Simulation summary

amorphous SiO2 film surface with an areal OH density of 4.1/nm², bis(ethylbenzene)molybdenum adsorbed on a full inhibitor layer of (dimethylamino)trimethylsilane (bound by SiMe3(NMe2) + H* → SiC3H9* + C2H7N; 2.8 per nm²), 1.45 nm² supercell by transition-state theory on rev-vdW-DF2//r2SCAN+rVV10 (remark: not checked against measurements; one patch of a glass that a learned potential made; the slab has a lower form; with estimated vibrations) -> log10 of the rate constant of molecular desorption in s⁻¹ (150 °C) 12.4